r²SCAN gives TaMn2Pt (P4/mmm) an interband ε2 (0.5 eV) of 28, an interband ε2 (0.75 eV) of 32, an interband ε2 (1 eV) of 28, an interband ε2 (1.25 eV) of 32, an interband ε2 (1.5 eV) of 31 and an interband ε2 (2 eV) of 32.

r²SCAN gives TiFeSi (No. 38) an interband ε2 (3 eV) of 15 and an interband ε2 (5 eV) of 8.9.

r²SCAN predicts that SrMg2Al2 (No. 139) has an interband ε2 (3 eV) of 16 and an interband ε2 (5 eV) of 2.3.

r²SCAN predicts that Sc4CoGe8 (No. 25) has an interband ε2 (3 eV) of 18 and an interband ε2 (5 eV) of 9.9.

r²SCAN predicts that ZrNbGe2Sb2 (No. 99) has an interband ε2 (0.5 eV) of 26, an interband ε2 (0.75 eV) of 19, an interband ε2 (1 eV) of 15, an interband ε2 (1.25 eV) of 15, an interband ε2 (1.5 eV) of 12 and an interband ε2 (2 eV) of 20.

r²SCAN predicts that Sc6BiAs3P2 (No. 12) has an interband ε2 (0.5 eV) of 7.8, an interband ε2 (0.75 eV) of 5.2, an interband ε2 (1 eV) of 9.9, an interband ε2 (1.25 eV) of 14, an interband ε2 (1.5 eV) of 14 and an interband ε2 (2 eV) of 14.

r²SCAN+rVV10 predicts that Cs2MgInSb2 (No. 72) has an interband ε2 (0.5 eV) of 0.02, an interband ε2 (0.75 eV) of 0.07, an interband ε2 (1 eV) of 0.62, an interband ε2 (1.25 eV) of 7.2, an interband ε2 (1.5 eV) of 8.4 and an interband ε2 (2 eV) of 12.

r²SCAN gives Sc3Rh2Ge3 (No. 63) an interband ε2 (0.5 eV) of 42, an interband ε2 (0.75 eV) of 34, an interband ε2 (1 eV) of 29, an interband ε2 (1.25 eV) of 24, an interband ε2 (1.5 eV) of 23 and an interband ε2 (2 eV) of 17.